{"compound": "Ag2Ge3Te4", "space_group": "C2/m, #12", "method": "r²SCAN+rVV10 shifted to the HSE06 gap", "long-wavelength refractive index": 5.27, "high-frequency dielectric constant ε∞": 27.8, "optical constant n at 589 nm": 4.70, "optical anisotropy Δn in the long-wavelength limit": 1.798, "refractive-index anisotropy at 589 nm": 0.298, "optical absorption edge at 1 μm⁻¹ (direct transitions only) [eV]": 1.13}
{"compound": "Ga2Mg3Br8", "space_group": "C2/m, #12", "method": "r²SCAN+rVV10 shifted to the HSE06 gap", "long-wavelength refractive index": 1.95, "high-frequency dielectric constant ε∞": 3.80, "optical constant n at 589 nm": 2.01, "optical anisotropy Δn in the long-wavelength limit": 0.054, "refractive-index anisotropy at 589 nm": 0.063, "Abbe no.": 21}
{"compound": "CsLiFe2Br8", "space_group": "C2/m", "method": "r²SCAN+U+rVV10 shifted to the HSE06 gap", "long-wavelength refractive index": 1.87, "high-frequency dielectric constant ε∞": 3.51, "optical constant n at 589 nm": 1.99, "optical anisotropy Δn in the long-wavelength limit": 0.019, "refractive-index anisotropy at 589 nm": 0.034, "Abbe no.": 7.8}
{"compound": "TlTa(AsO4)2", "space_group": "P-3m1", "method": "r²SCAN shifted to the HSE06 gap", "long-wavelength refractive index": 1.82, "high-frequency dielectric constant ε∞": 3.31, "optical constant n at 589 nm": 1.86, "optical anisotropy Δn in the long-wavelength limit": 0.038, "refractive-index anisotropy at 589 nm": 0.037, "Abbe no.": 31}
{"compound": "C13H14O6", "space_group": "P-1, #2", "method": "r²SCAN+rVV10 shifted to the HSE06 gap", "long-wavelength refractive index": 1.70, "high-frequency dielectric constant ε∞": 2.88, "optical constant n at 589 nm": 1.74, "optical anisotropy Δn in the long-wavelength limit": 0.325, "refractive-index anisotropy at 589 nm": 0.366, "Abbe no.": 24}
{"compound": "C12H10BiCl3N2", "space_group": "P-1", "method": "r²SCAN+rVV10 shifted to the HSE06 gap", "long-wavelength refractive index": 1.99, "high-frequency dielectric constant ε∞": 3.95, "optical constant n at 589 nm": 2.11, "optical anisotropy Δn in the long-wavelength limit": 0.475, "refractive-index anisotropy at 589 nm": 0.656, "Abbe no.": 8.7}
{"compound": "KCrO3(IO3)", "space_group": "P21/c", "method": "r²SCAN+rVV10 shifted to the HSE06 gap", "long-wavelength refractive index": 2.02, "high-frequency dielectric constant ε∞": 4.07, "optical constant n at 589 nm": 2.09, "optical anisotropy Δn in the long-wavelength limit": 0.105, "refractive-index anisotropy at 589 nm": 0.119, "Abbe no.": 19}
{"compound": "Ac2H4Te", "space_group": "R-3m", "method": "r²SCAN shifted to the HSE06 gap", "long-wavelength refractive index": 2.47, "high-frequency dielectric constant ε∞": 6.10, "optical constant n at 589 nm": 2.63, "optical anisotropy Δn in the long-wavelength limit": 0.040, "refractive-index anisotropy at 589 nm": 0.050, "Abbe no.": 12}
{"compound": "Pa2Sr2O5Se2", "space_group": "I4/mmm, #139", "method": "r²SCAN shifted to the HSE06 gap", "long-wavelength refractive index": 2.12, "high-frequency dielectric constant ε∞": 4.51, "optical constant n at 589 nm": 2.21, "optical anisotropy Δn in the long-wavelength limit": 0.149, "refractive-index anisotropy at 589 nm": 0.201, "Abbe no.": 17}
{"compound": "Mn4HgCl8", "space_group": "C2/m, #12", "method": "r²SCAN+U shifted to the HSE06 gap", "long-wavelength refractive index": 1.90, "high-frequency dielectric constant ε∞": 3.60, "optical constant n at 589 nm": 1.95, "optical anisotropy Δn in the long-wavelength limit": 0.057, "refractive-index anisotropy at 589 nm": 0.074, "Abbe no.": 23}
{"compound": "BaPF6Cl", "space_group": "R3m, #160", "method": "r²SCAN shifted to the HSE06 gap", "long-wavelength refractive index": 1.47, "high-frequency dielectric constant ε∞": 2.16, "optical constant n at 589 nm": 1.48, "optical anisotropy Δn in the long-wavelength limit": 0.042, "refractive-index anisotropy at 589 nm": 0.045, "Abbe no.": 68}
{"compound": "BaSrNiF6", "space_group": "P-31c", "method": "r²SCAN+U shifted to the HSE06 gap", "long-wavelength refractive index": 1.46, "high-frequency dielectric constant ε∞": 2.13, "optical constant n at 589 nm": 1.47, "optical anisotropy Δn in the long-wavelength limit": 0.012, "refractive-index anisotropy at 589 nm": 0.013, "Abbe no.": 82}
{"compound": "SnInCo2O6", "space_group": "R3, #146", "method": "r²SCAN+U shifted to the HSE06 gap", "long-wavelength refractive index": 2.19, "high-frequency dielectric constant ε∞": 4.81, "optical constant n at 589 nm": 2.29, "optical anisotropy Δn in the long-wavelength limit": 0.051, "refractive-index anisotropy at 589 nm": 0.056, "Abbe no.": 15}
{"compound": "MnS2C2N2", "space_group": "C2/m, #12", "method": "r²SCAN+rVV10 shifted to the HSE06 gap", "long-wavelength refractive index": 2.02, "high-frequency dielectric constant ε∞": 4.07, "optical constant n at 589 nm": 2.09, "optical anisotropy Δn in the long-wavelength limit": 0.708, "refractive-index anisotropy at 589 nm": 0.802, "Abbe no.": 19}
{"compound": "PrNaO2", "space_group": "I4_1/amd, #141", "method": "r²SCAN shifted to the HSE06 gap", "long-wavelength refractive index": 1.87, "high-frequency dielectric constant ε∞": 3.49, "optical constant n at 589 nm": 1.90, "optical anisotropy Δn in the long-wavelength limit": 0.025, "refractive-index anisotropy at 589 nm": 0.027, "Abbe no.": 33}
{"compound": "SrMnO4B", "space_group": "Pnma, #62", "method": "r²SCAN+U shifted to the HSE06 gap", "long-wavelength refractive index": 1.87, "high-frequency dielectric constant ε∞": 3.48, "optical constant n at 589 nm": 1.91, "optical anisotropy Δn in the long-wavelength limit": 0.139, "refractive-index anisotropy at 589 nm": 0.160, "Abbe no.": 27}
{"compound": "Ra3Fe3TaSi2O14", "space_group": "P321", "method": "r²SCAN+U shifted to the HSE06 gap", "long-wavelength refractive index": 1.87, "high-frequency dielectric constant ε∞": 3.51, "optical constant n at 589 nm": 1.91, "optical anisotropy Δn in the long-wavelength limit": 0.056, "refractive-index anisotropy at 589 nm": 0.065, "Abbe no.": 28}
{"compound": "Y2TlCsSe4", "space_group": "P-6m2, #187", "method": "r²SCAN+rVV10 shifted to the HSE06 gap", "long-wavelength refractive index": 2.49, "high-frequency dielectric constant ε∞": 6.20, "optical constant n at 589 nm": 2.68, "optical anisotropy Δn in the long-wavelength limit": 0.023, "refractive-index anisotropy at 589 nm": 0.028, "optical absorption edge at 1 μm⁻¹ (direct transitions only) [eV]": 3.07}
{"compound": "C6H12MnN8O2", "space_group": "C2/c", "method": "r²SCAN+rVV10 shifted to the HSE06 gap", "long-wavelength refractive index": 1.77, "high-frequency dielectric constant ε∞": 3.13, "optical constant n at 589 nm": 1.81, "optical anisotropy Δn in the long-wavelength limit": 0.468, "refractive-index anisotropy at 589 nm": 0.511, "optical absorption edge at 1 μm⁻¹ (direct transitions only) [eV]": 2.99}
{"compound": "RaCuCmO2(BO3)", "space_group": "P4bm, #100", "method": "r²SCAN shifted to the HSE06 gap", "long-wavelength refractive index": 2.08, "high-frequency dielectric constant ε∞": 4.33, "optical constant n at 589 nm": 2.18, "optical anisotropy Δn in the long-wavelength limit": 0.272, "refractive-index anisotropy at 589 nm": 0.381, "Abbe no.": 12}
{"compound": "InLiRb2P2", "space_group": "Ibam, #72", "method": "r²SCAN+rVV10 shifted to the HSE06 gap", "long-wavelength refractive index": 2.55, "high-frequency dielectric constant ε∞": 6.52, "optical constant n at 589 nm": 2.94, "optical anisotropy Δn in the long-wavelength limit": 0.150, "refractive-index anisotropy at 589 nm": 0.263, "optical absorption edge at 1 μm⁻¹ (direct transitions only) [eV]": 2.16}
{"compound": "VAgKBr6", "space_group": "C2, #5", "method": "r²SCAN+U+rVV10 shifted to the HSE06 gap", "long-wavelength refractive index": 2.20, "high-frequency dielectric constant ε∞": 4.85, "optical constant n at 589 nm": 2.43, "optical anisotropy Δn in the long-wavelength limit": 0.475, "refractive-index anisotropy at 589 nm": 1.423, "optical absorption edge at 1 μm⁻¹ (direct transitions only) [eV]": 1.25}
{"compound": "Rb3DyV2O8", "space_group": "P-3m1", "method": "r²SCAN shifted to the HSE06 gap", "long-wavelength refractive index": 1.82, "high-frequency dielectric constant ε∞": 3.32, "optical constant n at 589 nm": 1.86, "optical anisotropy Δn in the long-wavelength limit": 0.049, "refractive-index anisotropy at 589 nm": 0.052, "Abbe no.": 30}
{"compound": "Tl3CdNp2O9", "space_group": "P-3m1", "method": "r²SCAN shifted to the HSE06 gap", "long-wavelength refractive index": 2.47, "high-frequency dielectric constant ε∞": 6.09, "optical constant n at 589 nm": 2.65, "optical anisotropy Δn in the long-wavelength limit": 0.022, "refractive-index anisotropy at 589 nm": 0.053, "optical absorption edge at 1 μm⁻¹ (direct transitions only) [eV]": 1.88}